First-principles data

| Formula | Space group | Case | Theory | Remark | Result |
|---|---|---|---|---|---|
| PbBi3Fe3TiO12 | P1 | neutral antisite Pb on the Bi sublattice (site 2 of 3), periodic cell with 40 atoms | HSE06 | not the ground state | theoretical widest gap in the density of states around EF 1.159 eV; theoretical E_LUMO − E_HOMO 0.985 eV; total spin moment ms of the cell 29 Bohr magnetons; maximum spin magnetic moment on a single atom 3.990 Bohr magnetons |
| Sn2S3Te | P3m1 | neutral Sn self-interstitial, periodic cell with 24 atoms | r²SCAN+D3(BJ) | - | maximum change in position of a host atom 0.216 Å |
| Ni5Sb2 | P-1 | Sn atom occupying a Sb lattice site (10-fold site), substituted fraction x = 1/8 | rev-vdW-DF2 | doubtful: it includes the strain energy of another functional's geometry | energy of substitution -0.05 eV |
| Sr4ZnIn | P4/mmm | - | r²SCAN | - | formation energy per atom -0.26 eV/atom |
| CsKNa2Se2 | P2_1/m | - | r²SCAN | - | directionally averaged hole effective mass (harmonic mean) 1.278 m_e |
| LuO2 | C2/m | - | PBEsol | - | mean atomic volume 11.9 A^3/atom |
| LaCrAs2(11-20) surface | R-3m | slab thickness = 6.0 Å | r²SCAN+rVV10 | - | surface energy γ 1.31 J/m2 |
| Mg2CdHgTe4(11-20) surface | P3m1 | slab thickness = 6.9 Å | vdW-DF2 | - | EA 3.56 eV |
| Pt2Cu3 | C2/m | Zn atom occupying a Pt lattice site, substituted fraction x = 1/12 | PBEsol | - | DOS near EF (about ±0.4 eV) 0.542 states/eV per atom |
| LaTa6Sn6 | P6/mmm | neutral La self-interstitial, relative to the pure elements, supercell of 26 atoms | rev-vdW-DF2 | doubtful: it includes the strain energy of another functional's geometry | E_f 3.53 eV |
| Rh5Cu(110) surface | C2/m | slab thickness = 6.8 Å | BEEF-vdW | - | DOS near EF (about ±0.2 eV) 1.833 states/eV per atom |
| Au2AgAl | P4/mmm | (110) surface, 6.6 Å film | r²SCAN+D3(BJ) | - | vacuum work function 4.60 eV |
| Ag2AsSe3(010) surface | Imm2 | slab thickness = 12.0 Å | HSE06 | - | theoretical energy band gap 0.00 eV |
| In2AlNP2(010) surface | Imm2 | slab thickness = 9.8 Å | HSE06 | - | average nearest-neighbor distance 2.250 Å; separation of the film's two opposite outermost atomic planes 8.604 Å; minimum nearest-neighbour distance 1.932 Å |
| InGaSSe | C2/m | Al atom occupying a Ga lattice site, substituted fraction x = 1/6 | rVV10 | - | energy of substitution -0.64 eV |
| Ti2CoGa(110) surface | P4/mmm | slab thickness = 7.8 Å | PBEsol | - | vacuum work function 4.24 eV |